Calculated properties

With r2SCAN meta-GGA, we obtain for Mg2Se3O8 (C2/c) a specific isochoric heat capacity cv at T = 298 K of 0.583 J/g·K. Calculations on Ni3P2Se8 (P-3m1) with r2SCAN+rVV10 yield a specific isochoric heat capacity cv at T = 298 K of 0.340 J/g·K. Calculations on K(HF)(H2PO4) (P21/c) with r2SCAN meta-GGA yield a specific isochoric heat capacity cv at T = 298 K of 0.873 J/g·K. Calculations on SrSe2F10 (C2/c) with r2SCAN+rVV10 yield a specific isochoric heat capacity cv at T = 298 K of 0.620 J/g·K.